{"compound": "La3Pd8Ag", "space_group": "R3m", "method": "DFT-r2SCAN", "unscreened Drude plasma energy [eV]": 2.06, "minimum Drude plasma frequency over polarization directions [eV]": 1.79, "position of the lowest plasmon resonance [eV]": 9.67, "percentage of solar radiation absorbed by an opaque slab [%]": 45, "T_vis of a 10 nm film [%]": 23, "hyperbolic spectral bandwidth Δ(ħω) [eV]": 0.00}
{"compound": "ScCuAu4", "space_group": "P4/mmm", "method": "DFT-r2SCAN", "unscreened Drude plasma energy [eV]": 5.80, "minimum Drude plasma frequency over polarization directions [eV]": 5.64, "localized surface plasmon resonance quality factor −ε_1/ε_2 at 633 nm": 0.23, "percentage of solar radiation absorbed by an opaque slab [%]": 39, "T_vis of a 10 nm film [%]": 32, "hyperbolic spectral bandwidth Δ(ħω) [eV]": 0.00}
{"compound": "BaAgSe2", "space_group": "P4/nmm", "method": "r2SCAN+rVV10", "unscreened Drude plasma energy [eV]": 4.29, "minimum Drude plasma frequency over polarization directions [eV]": 0.07, "position of the lowest plasmon resonance [eV]": 1.98, "transparency bandwidth above the plasmon resonance [eV]": 0.36, "percentage of solar radiation absorbed by an opaque slab [%]": 55, "T_vis of a 10 nm film [%]": 85}
{"compound": "Ta2S", "space_group": "Pbcm", "method": "DFT-r2SCAN", "unscreened Drude plasma energy [eV]": 1.61, "minimum Drude plasma frequency over polarization directions [eV]": 1.31, "position of the lowest plasmon resonance [eV]": 22.52, "percentage of solar radiation absorbed by an opaque slab [%]": 47, "T_vis of a 10 nm film [%]": 20, "hyperbolic spectral bandwidth Δ(ħω) [eV]": 0.00}
{"compound": "La4GaPS2", "space_group": "P2/m", "method": "r2SCAN+rVV10", "unscreened Drude plasma energy [eV]": 2.09, "minimum Drude plasma frequency over polarization directions [eV]": 2.00, "position of the lowest plasmon resonance [eV]": 11.75, "percentage of solar radiation absorbed by an opaque slab [%]": 59, "T_vis of a 10 nm film [%]": 56, "hyperbolic spectral bandwidth Δ(ħω) [eV]": 0.00}
{"compound": "Ba2Ga5Ge", "space_group": "Cmcm", "method": "DFT-r2SCAN", "unscreened Drude plasma energy [eV]": 2.50, "minimum Drude plasma frequency over polarization directions [eV]": 2.15, "position of the lowest plasmon resonance [eV]": 11.72, "percentage of solar radiation absorbed by an opaque slab [%]": 45, "T_vis of a 10 nm film [%]": 21, "hyperbolic spectral bandwidth Δ(ħω) [eV]": 0.00}
{"compound": "AgAu4Zn2Si", "space_group": "R-3m", "method": "DFT-r2SCAN", "unscreened Drude plasma energy [eV]": 7.23, "minimum Drude plasma frequency over polarization directions [eV]": 6.78, "position of the lowest plasmon resonance [eV]": 11.81, "localized surface plasmon resonance quality factor −ε_1/ε_2 at 633 nm": 1.3, "percentage of solar radiation absorbed by an opaque slab [%]": 20, "T_vis of a 10 nm film [%]": 25}
{"compound": "La2Au3Zn4In", "space_group": "P-4m2", "method": "DFT-r2SCAN", "unscreened Drude plasma energy [eV]": 4.68, "minimum Drude plasma frequency over polarization directions [eV]": 3.18, "position of the lowest plasmon resonance [eV]": 11.49, "localized surface plasmon resonance quality factor −ε_1/ε_2 at 633 nm": 0.57, "percentage of solar radiation absorbed by an opaque slab [%]": 35, "T_vis of a 10 nm film [%]": 34}
{"compound": "PdAuBi2", "space_group": "P-3m1", "method": "DFT-r2SCAN", "unscreened Drude plasma energy [eV]": 6.29, "minimum Drude plasma frequency over polarization directions [eV]": 5.29, "position of the lowest plasmon resonance [eV]": 12.12, "localized surface plasmon resonance quality factor −ε_1/ε_2 at 633 nm": 0.80, "percentage of solar radiation absorbed by an opaque slab [%]": 28, "T_vis of a 10 nm film [%]": 24}
{"compound": "KMnTc2O8", "space_group": "P-3m1", "method": "DFT-r2SCAN", "unscreened Drude plasma energy [eV]": 1.00, "minimum Drude plasma frequency over polarization directions [eV]": 0.37, "position of the lowest plasmon resonance [eV]": 0.76, "transparency bandwidth above the plasmon resonance [eV]": 0.87, "percentage of solar radiation absorbed by an opaque slab [%]": 82, "T_vis of a 10 nm film [%]": 90}
{"compound": "Ta5Cu4Si4", "space_group": "I4/m", "method": "DFT-r2SCAN", "unscreened Drude plasma energy [eV]": 2.70, "minimum Drude plasma frequency over polarization directions [eV]": 2.54, "position of the lowest plasmon resonance [eV]": 19.95, "percentage of solar radiation absorbed by an opaque slab [%]": 46, "T_vis of a 10 nm film [%]": 24, "hyperbolic spectral bandwidth Δ(ħω) [eV]": 0.00}
{"compound": "Pt5CuZn6", "space_group": "P2/m", "method": "DFT-r2SCAN", "unscreened Drude plasma energy [eV]": 6.68, "minimum Drude plasma frequency over polarization directions [eV]": 5.79, "position of the lowest plasmon resonance [eV]": 14.98, "localized surface plasmon resonance quality factor −ε_1/ε_2 at 633 nm": 0.50, "percentage of solar radiation absorbed by an opaque slab [%]": 33, "T_vis of a 10 nm film [%]": 32}
{"compound": "Zr4GaPN2", "space_group": "P-6m2", "method": "DFT-r2SCAN", "unscreened Drude plasma energy [eV]": 3.02, "minimum Drude plasma frequency over polarization directions [eV]": 2.55, "position of the lowest plasmon resonance [eV]": 15.78, "percentage of solar radiation absorbed by an opaque slab [%]": 43, "T_vis of a 10 nm film [%]": 22, "hyperbolic spectral bandwidth Δ(ħω) [eV]": 0.00}
{"compound": "YCuSi2", "space_group": "P21/m", "method": "DFT-r2SCAN", "unscreened Drude plasma energy [eV]": 3.06, "minimum Drude plasma frequency over polarization directions [eV]": 2.30, "position of the lowest plasmon resonance [eV]": 16.31, "percentage of solar radiation absorbed by an opaque slab [%]": 41, "T_vis of a 10 nm film [%]": 20, "hyperbolic spectral bandwidth Δ(ħω) [eV]": 0.00}
{"compound": "Mg4MoRh5", "space_group": "P4/mmm", "method": "DFT-r2SCAN", "unscreened Drude plasma energy [eV]": 5.34, "minimum Drude plasma frequency over polarization directions [eV]": 3.87, "position of the lowest plasmon resonance [eV]": 14.19, "localized surface plasmon resonance quality factor −ε_1/ε_2 at 633 nm": 0.29, "percentage of solar radiation absorbed by an opaque slab [%]": 35, "T_vis of a 10 nm film [%]": 25}
{"compound": "RuIrGa2", "space_group": "P4/mmm", "method": "DFT-r2SCAN", "unscreened Drude plasma energy [eV]": 6.52, "minimum Drude plasma frequency over polarization directions [eV]": 6.44, "position of the lowest plasmon resonance [eV]": 19.70, "percentage of solar radiation absorbed by an opaque slab [%]": 44, "T_vis of a 10 nm film [%]": 35, "hyperbolic spectral bandwidth Δ(ħω) [eV]": 0.00}